First-principles data

Formula, System, Method, Remark, Bader charge of O (ground state) [e], "Bader charge of O (with the core hole, counting its charge) [e]"
α-cristobalite SiO2(101) surface with 4.9 single silanol groups per nm², "surface O atom (bonded to Si, and to Hf of the adsorbate; 0.4 Å below the adsorbate-free surface's top heavy atom) beside the adsorbed product of the step Hf-O-H* + AlMe3 → Hf-O-AlMe2* + CH4 (earlier: HfCl4 binds at O-H and loses Cl as HCl, then H2O replaces the grafted group's Cl with OH, releasing HCl (three times)), adsorption density 0.61 nm⁻²", r2SCAN on r2SCAN+rVV10 geometries, the product may have lower forms, -1.44, -0.82